DFT results

| Crystal | Symmetry | Case | Method | Remark | Result |
|---|---|---|---|---|---|
| amorphous InGaZnO4 of low density (5.24 g/cm³) | - | 96 O atoms, defect-free, quenched sample 6 | r2SCAN meta-GGA | not checked against measurements; a learned potential made the glass | standard deviation over atoms of the initial-state O 1s shift 0.39 eV; lowest initial-state O 1s binding-energy shift (relative to their mean) -0.94 eV; highest initial-state O 1s binding-energy shift (relative to their mean) 1.04 eV |
| Hf2Si | I4/mcm | r2SCAN lattice parameters and atomic positions | r2SCAN meta-GGA | - | ballistic conductance per area (across the (001) plane) 0.505 ×10¹⁵ S/m²; ballistic conductance per area (across the (100) plane) 0.272 ×10¹⁵ S/m²; ballistic conductance per area (across the (110) plane) 0.268 ×10¹⁵ S/m²; ballistic conductance per area (across the (101) plane) 0.445 ×10¹⁵ S/m²; ballistic conductance per area (across the (111) plane) 0.406 ×10¹⁵ S/m² |
| Al3Sc | Pm-3m | Ta-on-Sc substitution | PBEsol + defect scattering theory | not checked against measurements | residual resistivity in the dilute limit 5.54 μΩ cm per at.% |
| Au | Fm-3m | exchange of a solute Sb atom with a neighboring Au vacancy, jump distance 2.92 Å, fractional displacement (0, 0.5, 0.5) | RPBE | not checked against measurements | energy barrier 0.48 eV |
| TiN(111), with a full layer of O in the places of the next N, after adsorbing 6.5 F per nm² | - | reaction F(g) → F(surface), cell area 0.93 nm² | r2SCAN+rVV10 | not checked against measurements; a rebuilt layer, which a real surface needn't reach | mean reaction energy (from zero up to this coverage) -4.67 eV |
| N_O defect in a-In-Ga-Zn-O with a cation ratio of In:Ga:Zn = 4:2:3 | - | O site, original bond lengths 1.85 Å (Ga), 2.09 Å (In), 2.14 Å (In), Fermi energy at the CBM, relative to ½N2 and ½O2 | HSE06 hybrid DFT | a learned potential made the glass; not checked against measurements, and a related check on crystals missed; one site in one model | formation energy (charge +1) 5.76 eV |
| BF3 adsorbed on Ru(0001), with a quarter layer of O in hcp hollows (2×2) | - | coverage 0.99 per nm², intact | rev-vdW-DF2 | - | shortest bond from adsorbate B to surface O 1.56 Å |
| unsupported 8-cation-layer (011) slab cleaved from ferroelectric o-Hf0.5Zr0.5O2 (Pca21) | - | polar axis c, Hf and Zr in alternate planes, at -3% biaxial strain, bare, faces named by its polarization as cut | r2SCAN+rVV10 | not checked against measurements | energy of the equally strained crystal that it was cut from relative to the bulk monoclinic (P21/c) phase without strain 115.3 meV per cation |
| amorphous Si3N4 with 4.3 NH2 and 4.3 NH per nm² | - | reaction [C2H3O2]* + HfCp2Cl2 → Cl* + [C2H3O2]Hf(C5H5)2Cl (HfCp2Cl2 = dichlorobis(cyclopentadienyl)hafnium) at a full inhibitor layer of acetic acid (bound by AcOH + NH2* → C2H3O2* + NH3; 4.3 per nm²), 1.16 nm² cell | r2SCAN+rVV10 | not checked against measurements; its edge-sharing tetrahedra may be unusually reactive; one patch of a glass that a learned potential made; the slab has a lower form | reaction energy (from the separated reactants to the separated products) 1.45 eV |
| t-phase Hf0.5Zr0.5O2 (space group P42/nmc) with 6.25 cation% Ge | - | fully relaxed Hf15Zr15Ge2O64 supercell, one special quasi-random structure | DFT-LDA | not checked against measurements; the cell is held, and may deform if free | mean optical permittivity 5.34 |
| Rh | Fm-3m | - | r2SCAN meta-GGA | not checked against measurements | product ρλ of resistivity and mean free path (constant mean free path) 3.22 ×10⁻¹⁶ Ω m² |
| α-cristobalite SiO2(101) with 4.9 NH2 per nm² | - | band of the Si-N stretch of NH2 bonded to Hf and Si (mixed with the motion of the slab's own bonds; one mode per cell) at the reacting site after the step N-H* + Hf(NEtMe)4 → N-Hf(NEtMe)3* + HNEtMe, 1.6 nm² cell | DFT (PBEsol) | such values missed their lab check in r2SCAN+rVV10; one of several forms of this termination; the product may have lower forms; less sure, as it couples to atoms that were held | harmonic wavenumber 783 cm-1 |
| NH2O⁻-induced splitting of the Si–N bond of the water-solvated silicon nitride cluster Si(NHSiH3)2(OH)-NHSiH3 | - | 1 M etchant, 3 more waters treated explicitly, associative channel | r2SCAN-D4/SMD//B3LYP-D4 | this method missed its lab check | Gibbs energy of the reactant complex relative to the separated reactants (25 °C) -17.3 kJ/mol; Gibbs energy of the first transition state relative to the separated reactants (Si-O forms, 25 °C) 24.0 kJ/mol; Gibbs energy of the first intermediate relative to the separated reactants (adduct, 25 °C) 12.8 kJ/mol; Gibbs energy of the second transition state relative to the separated reactants (H transfer, 25 °C) 23.1 kJ/mol; Gibbs energy of the second intermediate relative to the separated reactants (adduct, 25 °C) 26.2 kJ/mol; Gibbs energy of the third transition state relative to the separated reactants (Si-N breaks, 25 °C) 30.4 kJ/mol |
| reaction Mo((CH3)3CN)2(N(CH3)2)2* → Mo((CH3)3CN)2(CH3NCH2)(N(CH3)2)* + H* on Mo(110) precovered with 11.4 Si per nm² | - | A = 1.75 nm² | RPBE//rev-vdW-DF2 | the barrier may be too high, as the path starts above the reactants' lowest state | energy of the transition state relative to the gas-phase reactant 2.11 eV; energy of the transition state less that on the clean surface, both relative to the gas 2.06 eV |
| amorphous Al2O3 film surface with an areal OH density of 7.2/nm² | - | reaction O-H* + Ru(tmm)(CO)3 → O-Ru(CO)3(tmm·H)* (Ru(tmm)(CO)3 = tricarbonyl(trimethylenemethane)ruthenium) at a full inhibitor layer of acetylacetone (enol) (bound by Hacac + OH* → C5H7O2* + H2O; 3.6 per nm²), supercell area of 1.11 nm² | r2SCAN+rVV10 | not checked against measurements; a higher saddle may lie on the way; a surface atom is drawn up, over an unknown barrier; an unconfirmed saddle; one patch of a glass that a learned potential made; the slab has a lower form | transition-state energy (relative to the separated reactants) 2.07 eV; activation barrier (from the adsorbed state) 2.65 eV; shift of the transition-state energy by the inhibitor (inhibited less uninhibited surface, each at its best site) 1.60 eV |
| hydroxyl-covered monoclinic ZrO2(-111) with a bridging OH density of 4.5 × 10¹⁴ cm⁻² | - | C atom (bonded to 3 H and Si; one of 3 alike) of intact adsorbed SiMe3(NMe2), adsorbed at an areal density of 0.75/nm² | r2SCAN on r2SCAN+rVV10 geometries | a bond of the surface opens | Bader charge of C (ground state) -0.69 e; Bader charge of C (with the core hole, counting its charge) -1.40 e; adsorbate's gain of Bader electrons with the core hole (which overstates the charge transfer) 0.09; range of the initial-state C 1s shifts over the like atoms (highest less lowest) 0.16 eV |
| Zr | P63/mmc | neutral Zr vacancy | RPBE on r2SCAN geometries | not checked against measurements | formation energy 2.05 eV |
| N-for-O substitution at the (100)-plane 180° ferroelectric domain wall in o-phase (Pca2_1) ZrO2 | - | with the tetragonal pattern reversed and the polar layers in register, charge -1, defect at (0.25, 0.25, 0.25) of the non-polar parent's cell, 4-fold O site, one defect per 51 Å² of wall, wall moving with oxygen crossing the cation plane | r2SCAN+rVV10 | not checked against measurements; uncorrected for its images' field, which can attract the wall | barrier for the wall to step through the defect (easier direction) 0.039 eV; barrier for the wall to step through the defect (harder direction) 0.174 eV; highest overall climb for the wall to pass the defect (easier direction) 0.236 eV; highest overall climb for the wall to pass the defect (harder direction) 0.239 eV |
| bixbyite In2O3 | - | complex of a C-on-O substitution and a Mo-on-In substitution, charge +3, C1 symmetry, local vibrational mode: the 2nd highest of 2 | HSE06 at r2SCAN's lattice | its lab check passed, but had no case like this | harmonic wavenumber 721 cm-1 |
| Si0.5Ge0.5(100)-(2×1) with its dimer atoms each bearing one H | - | etch step (*Si)GeF3 + HF(g) + H2O(g) → *SiH + GeF4(g) + H2O(g) (HF breaking the last Ge-Si back bond, with H2O as the proton's relay; once the site has reacted with 2 HF), one Ge at the site coordinated before the step to F at 1.72, 1.74 and 1.74 Å and Si at 2.39 Å, 1.22 nm² simulation cell | transition-state theory on RPBE//r2SCAN+rVV10 | r2SCAN+rVV10 missed its lab check on barriers; one random arrangement of the alloy | log10 of the rate constant of crossing the barrier in s⁻¹ (from the adsorbed state, 25 °C) -27.7 |
| Sn(OH)3-OSn(OH)3 cluster model of SnO2 at the second transition state of tin–oxygen bond scission by H2PO4⁻ in aqueous medium | - | 3 further explicit waters, etchant at 1 mol/L, a path on which the metal first binds the new group; at this point: Sn-O breaks | B3LYP-D4/C-PCM | - | Sn-O distance (bond to the leaving group) 3.128 Å; magnitude of the imaginary frequency 75 cm-1 |
| WSi2 | I4/mmm | vacancy-mediated Pt diffusion, replacing silicon, paired with a vacancy on the Si sublattice, rich limits from elemental solids or vacancy formation energy falling to zero, secondary compounds ignored | optB86b-vdW on r2SCAN geometries | the same calculation in r2SCAN missed its lab check; may not be converged with the cell's size; diffusion in real samples may be far faster | activation energy of diffusion with equilibrium vacancies (W-rich) 2.08 eV; activation energy of diffusion with equilibrium vacancies (Si-rich) 2.54 eV |
| the reaction Al(C2H5)F* → Al(C2H5)* + F* on Al-terminated Al3Ta(110) | - | - | harmonic transition-state theory on RPBE//rev-vdW-DF2 | - | log10 of the forward rate constant in s⁻¹ (200 °C) 7.2; log10 of the forward rate constant in s⁻¹ (300 °C) 8.4; log10 of the forward rate constant in s⁻¹ (400 °C) 9.2 |
| aqueous etch step in which H2O cleaves the Ge-Ge bond of Ge(SiH3)2(OH)-GeH3 (cluster model of SiGe) | - | microsolvated by 3 additional waters, in pure water, associative channel | ωB97M-V/C-PCM//B3LYP-D4 | this method missed its lab check; in ωB97M-V/SMD it lies below a neighboring minimum, so is no barrier from that side | Gibbs energy of the first transition state relative to the separated reactants (Ge-O forms and H transfer, 25 °C) 136.4 kJ/mol; Gibbs energy of the third transition state relative to the separated reactants (H transfer, 25 °C) 138.5 kJ/mol; Gibbs energy of the fourth transition state relative to the separated reactants (H transfer, 25 °C) 132.6 kJ/mol |
| isolated neutral Mo–Pd atom pair | - | positive sign corresponds to δ+ on Pd, lowest electronic state obtained | scalar-relativistic r2SCAN | - | dipole moment (0.7 Å apart) -3.41 D; dipole moment (0.8 Å apart) -3.24 D; dipole moment (0.9 Å apart) -3.47 D; dipole moment (1 Å apart) -3.67 D; dipole moment (1.1 Å apart) -3.72 D; dipole moment (1.2 Å apart) -0.20 D |
| Na interstitial in a-La2Si2O7 | - | q = +1, EF = Eg/2 above the VBM, average of the lowest-energy sites of all cells | r2SCAN meta-GGA | not checked against measurements; a learned potential made the glass | solution energy (against bulk Na) -1.89 eV; solution energy (against a free Na atom) -2.97 eV |
| a single Ir adatom on Cu(111) under 3% of biaxial compression | - | - | r2SCAN+rVV10 | - | distance to the nearest Cu atom (at the easiest hop's saddle) 2.32 Å; height above the clean surface's outermost atom (at the easiest hop's saddle) 1.80 Å; Bader charge (at the easiest hop's saddle) -0.39 e; magnitude of its Hirshfeld spin moment (at the easiest hop's saddle) 0.87 μB |
| the aqueous cleavage of the Si-N bond of Si(OH)3-NH2 (a cluster model of silicon nitride) by F⁻ | - | no further explicit waters, etchant at 1 mol/L, associative path | ωB97M-V/SMD//B3LYP-D4 | this method missed its lab check; with so few waters the separated reactants lie too high, so the etchant seems too reactive | electronic energy of the reactant complex relative to the separated reactants -53.7 kJ/mol; electronic energy of the first transition state relative to the separated reactants (Si-F forms) -18.0 kJ/mol; electronic energy of the intermediate relative to the separated reactants (adduct) -65.8 kJ/mol; electronic energy of the second transition state relative to the separated reactants (Si-N breaks) -52.6 kJ/mol; electronic energy of the product complex relative to the separated reactants -98.9 kJ/mol |
| yttrium- and cerium-doped Pca2_1 HfO2 with the two dopants on 12.5% and 6.25% of the cation sites respectively and 3.12% of the O sites vacant for charge compensation | - | stress-free, one Hf26Y4Ce2O62 SQS, homogeneous ferroelectric reversal, oxygen shifting across the cation planes via the Pbcm phase | r2SCAN+rVV10 | not checked against measurements; the polar phase is strongly distorted | switching barrier 216.3 meV per formula unit; energy of the reversed state relative to the start, with the dopants left in place 13.9 meV per formula unit; spontaneous polarization (half the charge switched along c) 81.7 μC/cm² |
| Ta2AlC | P63/mmc | H interstitial defect, most stable position, H coordination: 3 Al + 2 Ta | r2SCAN meta-GGA | rough, from a coarse k-mesh | relaxation volume -0.1 Å³ |
| aqueous cleavage of the Ge-O bond of Ge(OH)3-OSiH3 (a cluster model of SiGe's oxide) by HF2⁻ with NH4⁺ | - | associative route in 1 M pre-associated etchant with 3 extra explicit solvent waters | LC-ωPBE-D3(BJ)/SMD//B3LYP-D4 | this method missed its lab check; the vibrations don't confirm a saddle | Gibbs energy of the third transition state relative to the separated reactants (Ge-O breaks, 25 °C) 33.7 kJ/mol |
| the gas-phase dissociative electron attachment e⁻ + TaMe5 → TaMe4⁻ + CH3 | - | - | r2SCAN-D4//ωB97X-D3(BJ) | not checked against measurements | thermochemical threshold energy at 0 K 2.11 eV |